Computed values

TcPbO3 (Imma, no. 74), neutral vacant O site
functional: r2SCAN
net moment change per monovacancy (ΔM_vac): 0.00 μB